compound  space group  experiment  functional  magnetic moment [μ_B/atom]
AuPbRa₂  Fm3̄m  -  DFT (PBEsol)  0.00
AgCs  Fm3̄m  -  r2SCAN meta-GGA  0.00
YbAlSi  Cmcm  -  r2SCAN meta-GGA  0.00
LiMg2In  Fm-3m  -  DFT (PBE)  0.00
CoGeTc₆  Pmm2  -  r2SCAN meta-GGA  0.00
C₇O₂₁Pb₆Sn  R3  -  r2SCAN meta-GGA  0.00
aluminum monoxycarbide  Pna2₁  -  r2SCAN meta-GGA  0.00
AlOSc₃  Cmcm  -  r2SCAN+rVV10  0.00
KSrNbO4  P4/nmm  -  r2SCAN meta-GGA  0.00
BaNiPbSn₃  Cmcm  -  DFT (PBE)  0.00
Y2ScTc  Pnma  -  r2SCAN meta-GGA  0.00
C₃PdSr₂  P2/m  -  r2SCAN meta-GGA  0.00
YSb2Te  P4/nmm  -  r2SCAN+rVV10  0.00
germanium dichloride  P4₁22  -  rev-vdW-DF2  0.00
Ba₂P  Fm3̄m  -  r2SCAN meta-GGA  0.00
ScTaOs2  Fm-3m  -  r2SCAN meta-GGA  0.00
BaP2O6  P212121  -  r2SCAN meta-GGA  0.00
wurtzite ZnO  P63mc  ZnO (P63mc): saturation moment per atom = 0.0045 μB (298 K, defect-induced magnetism, 480 nm thick film, maximum versus thickness; bulk is diamagnetic, SQUID magnetometry)  DFT (PBEsol)  0.00
Li3BN2  P42/mnm  -  r2SCAN meta-GGA  0.00
potassium diiodoaurate  C2/m  -  r2SCAN+rVV10  0.00
NSSc₂  P6₃/mmc  -  r2SCAN meta-GGA  0.00
CdMgRh  I4mm  -  r2SCAN meta-GGA  0.00
CsTaO2F2  P-62m  -  r2SCAN+rVV10  0.00
HgPtS2  C2/m  -  r2SCAN+rVV10  0.00
O1-nickel dioxide  P3̄m1  -  r2SCAN+rVV10  0.00
lithium tetrachloroiodate  C2/c  -  r2SCAN+D4  0.00
Ge₂OsTh  Cmcm  -  r2SCAN meta-GGA  0.00
Br₆P₂PbZn₅  Pm  -  r2SCAN+rVV10  0.00
CaO₆SnTe  P312  -  r2SCAN meta-GGA  0.00
Rb₂SiTe₃  C2/m  -  r2SCAN+rVV10  0.00
CaMn₂P₂  P3̄m1  -  r2SCAN+rVV10  0.00
Cl₄GeTl₂  Aea2  -  r2SCAN+rVV10  0.00